## copper monotelluride (space group Cmcm)
r2SCAN, from the optical spectrum results
intraband plasma energy ħω_p: 3.17 eV

## PbRh₃Mg₃ (space group R-3m)
r²SCAN results
unscreened plasma frequency ωp from the r²SCAN functional: 3.55 eV
line resistivity at 8 nm linewidth and 300 K (square cross-section, r2SCAN): 27.8 μΩ·cm
phonon-limited resistivity at 77 K from the Ziman formula (r2SCAN): 1.44 μΩ·cm
r2SCAN phonon-limited TCR at 300 K: 0.361 % per K
electron transport lifetime τtr at 300 K (Drude model, r2SCAN): 44.1 fs
r2SCAN electrical resistivity anisotropy ratio (max/min): 1.42

## Rb2Be2Si2O7 (space group Pnn2)
r²SCAN results
volume: 14.7 Å³ per atom

## Be₂LiNa₃F₈ (space group P2₁/c)
r²SCAN results
high-frequency dielectric constant ε∞: 1.85
lowest optical phonon frequency: 18 1/cm
ω_max(Γ) with LO–TO splitting: 982 1/cm
dielectric factor 1/ε∞ − 1/ε0 in the Fröhlich coupling: 0.421

## Al₂Ru₂Si (space group P-3m1)
r²SCAN results
theoretical density: 6.36 g/cm^3
cohesive energy (E_coh): 5.42 eV per atom
density of states at the Fermi level: 0.458 per eV per atom

## WY₂SiO₈ (space group I-4), temperature: 300
self-consistent phonons (a learned potential corrected by r2SCAN, on DFT's structure as the potential relaxed it when warm) results
SCPH stabilisation temperature with a machine-learned force field corrected to the r2SCAN level: 590 K

## Th2Co2Sn (space group Immm)
r²SCAN results
net spin moment: 0.00 μB/atom

## ZnNa₄PCl₃ (space group P6₃/mmc)
G0W0@r2SCAN, before the exciton results
one-shot GW bandgap before subtracting the exciton binding energy: 3.27 eV

## ScAgTl₂Cl₆ (space group C2/m)
a fit to the RPA's screening (on r2SCAN's bands) results
range-separation parameter μ: 1.25 Å⁻¹

## Hg2SnSe4 (space group Pc)
HSE results
computed E_gap: 1.13 eV

## AlI3 (space group Pnma)
DD-r2SCANH with spin-orbit coupling results
computed E_gap: 4.69 eV

## BeLiB₂N₃ (space group Cmcm)
the Bethe-Salpeter equation (on r2SCAN's bands) results
S1 exciton binding energy (BSE): 0.700 eV
energy of the first bright exciton relative to the lowest singlet exciton: 0.000 meV
energy of the first non-dark singlet exciton relative to the lowest singlet: 0.000 meV
first bright exciton's total oscillator strength: 4.75 per nm³
first bright exciton's oscillator strength in its most strongly absorbed polarisation: 14.2 per nm³
exciton singlet–triplet splitting: 119.5 meV